Computed values

Task: estimate the r²SCAN result for N solute at the bcc Mo Σ3 (110) twist boundary (interstitial occupancy, solute areal density of 1.19×10¹⁴ cm⁻²).
Answer: shortest N-Mo distance 2.02 Å, Bader charge of the N solute -1.55 e and expansion normal to the boundary, relative to the clean one 0.05 Å